DFT results

Mn diffusion along the coincidence interface of Cu(111) with bcc Ta(110), matched at 14:10 surface cells, rotated by 10.2°, Ta strained by 3.1% and -2.7%; DFT (PBEsol) (remark: the same calculation in r2SCAN missed its lab check; an idealized interface; may depend on the cell's width); migration barrier of the Mn_Cu–V_Cu complex in the [-101] direction 1.22 eV; migration barrier of the Mn_Cu–V_Cu complex in the [1-21] direction 1.22 eV
aqueous oxidation of the Si-Si bond of SiH(OSiH3)(SiH3)-SiH3 (a cluster model of silicon's native oxide) by ClO⁻, 3 further explicit waters, etchant at 1 mol/L, one-step oxidation; PBE0-D3(BJ)/SMD//B3LYP-D4 (remark: this method missed its lab check); ΔG_RC relative to isolated reactants (T = 25 °C) 34.7 kJ/mol; Gibbs energy of the transition state relative to the separated reactants (2 Si-O bonds form, Si-Si breaks and O-Cl breaks, 25 °C) 49.1 kJ/mol; ΔG(separated reactants → product complex) at 25 °C -443.6 kJ/mol
amorphous GaZnO_x (Ga/Zn = 2/1), O atom (bonded to 2 Ga and 2 Zn; 3.49 Å from the defect) at an O vacancy holding two H (charge +2; as one H on metal and a hydroxyl; the missing O was bonded to 2 Ga and 2 Zn; nearest metals Ga at 1.7 Å, Ga at 2.3 Å, Zn at 2.4 Å, Zn at 2.5 Å and Ga at 3.5 Å); HSE06 on r2SCAN geometries (remark: such values missed their lab check; a learned potential made the glass); oxygen-17 quadrupolar coupling C_Q 3.66 MHz
monoclinic GaInO4Zn [P2/m], Al_Zn–v_Zn complex, with its cations ordered, net spin 1 μB at charge 0 and 0 μB at charge -1; DD-r2SCAN (remark: one charge is never the lowest (negative U)); mass-weighted displacement ΔQ between charge states 0 and -1 3.91 amu^½ Å; largest single-atom relaxation between charge states 0 and -1 0.26 Å
beryllium-doped Hf0.5Zr0.5O2 in the polar Pca2_1 phase, Be on 3.12% of cation sites with compensating V_O on 1.56% of O sites, (001) film at 0% biaxial strain, one quasi-random Zr16Hf15BeO63 cell, uniform polarization reversal with the polar and spacer layers swapping roles; HSE06 on r2SCAN+rVV10 geometries; theoretical bandgap (at the transition state) 5.7 eV
zinc-blende AsGa, Sn_Ga–v_As complex, net spin 0 μB at charge 0 and 1 μB at charge -1; HSE06 hybrid DFT (remark: the same atoms are lower as another defect; such values missed their lab check); FWHM at 0 K of the luminescence from hole capture by a centre of charge -1 0.11 eV
gas-phase abstraction Al(CH3CH(CH3)O)(CH3)2 + O → Al(CH3CH(CH3)O)(CH2)(CH3) + OH; PBE0-D3(BJ)//ωB97X-D3(BJ); enthalpy of reaction at 298 K -20.0 kJ/mol
monoclinic ZrO2 [P21/c], Cl on O's site next to Nb on Zr's site, in its lowest form at each charge; HSE06 hybrid DFT (remark: the supercell may bias an open shell's anisotropy; not checked against measurements); (+1/0) charge transition level above the VBM at -1.5% hydrostatic volume change 4.004 eV; (+1/0) charge transition level above the VBM at +1.5% hydrostatic volume change 3.957 eV; (+1/0) charge transition level above the VBM at -2% biaxial strain in the (001) plane 4.118 eV; (+1/0) charge transition level above the VBM at +2% biaxial strain in the (001) plane 3.902 eV; thermodynamic transition level ε(+1/0) relative to the valence band maximum, uniaxial stress along [100] giving -1% strain 4.009 eV; thermodynamic transition level ε(+1/0) relative to the valence band maximum, uniaxial stress along [100] giving +1% strain 3.932 eV
beta-CSi, Ag_Si defect, in its lowest form at each charge; r2SCAN meta-GGA (remark: the spin is unsure; not checked against measurements); charge-state transition level (−1/0) referenced to the VBM 1.30 eV; d(E_T − E_V)/dp, 0/-1 level 3 meV/GPa; d(E_C − E_T)/dp, 0/-1 level -6 meV/GPa
wurtzite AlN, Ca_Al defect, charge +1, spin 1, about Cs symmetry, nucleus: N with 4 Al at 1.85 to 1.90 Å, 2.82 Å from the atom with the most spin, mean of 2 alike; r2SCAN on HSE06 geometries; quadrupolar coupling constant C_Q for nitrogen-14 0.18 MHz; spin density integrated over the atom's Voronoi cell 0.063 electrons
HfF4(-111), reaction Hf(acac)3* + F* → Hf vacancy + HfF(acac)3(g) at a top Hf atom (originally bonded to 6 F), 1.78 nm² cell; HSE06-D3(BJ)//r2SCAN+rVV10 (remark: not checked against measurements; a state may be metastable); desorption energy of the volatile etch product 3.34 eV
baddeleyite-type HfO2, Lu_Hf–Ta_Hf complex, charge -1, spin 1/2, about C1 symmetry, nucleus: O with 1 Hf at 2.00 Å, 1 Ta at 2.02 Å and 1 Lu at 2.25 Å, 2.02 Å from the atom with the most spin; HSE06 hybrid DFT; p-projected spin magnetization within the atom's PAW sphere 0.004 electrons
aqueous cleavage of the Si-N bond of the silicon oxynitride cluster model Si(OSiH3)(NH2)2-NHSiH3 by HF with HCl, 3 further explicit waters, etchant at 1 mol/L, its parts already together, associative path; r2SCAN-D4/SMD//B3LYP-D4 (remark: this method missed its lab check; the change with temperature is unreliable; probably overstates the barrier, as another protonated group would leave first; ωB97M-V's Si-N barriers are far below those from measured etch rates); decadic logarithm of the Eyring–Polanyi rate per bond in s⁻¹ at 80 °C with the pre-formed etchant complex at 1 mol dm⁻³ 8.4
the reaction HCOOH* → HCO* + OH* on Ru(0001) precovered with 1.9 chd per nm², 1.59 nm² cell, chd: 1,3-cyclohexadiene; rev-vdW-DF2 (remark: this method missed its lab check on clean surfaces' barriers; any barrier to entering the layer is left out); transition-state level on the energy profile, with the gas-phase reactant as zero -0.54 eV
RuTi [Pm-3m], Rh on Ti's site; r2SCAN meta-GGA; Rh Bader charge -0.56 e; local magnetic moment on Rh 0.97 μB; Ω_rel -0.4 Å3; shortest Rh-Ru interatomic distance 2.72 Å; shortest Rh-Ti interatomic distance 2.97 Å
C [Fd3̄m], Mn at a substitutional site, charge 0, spin 1/2, about D2d symmetry, nucleus: C with 4 C at 1.54 to 1.55 Å, 2.96 Å from the atom with the most spin, mean of 4 alike; HSE06 hybrid DFT; isotropic HFCC for ¹³C -1.05 MHz; dipolar part of the ¹³C hyperfine interaction, (A∥ − A_iso)/2 0.90 MHz; spin density integrated over the atom's Voronoi cell -0.001 electrons; p-projected spin magnetization within the atom's PAW sphere -0.001 electrons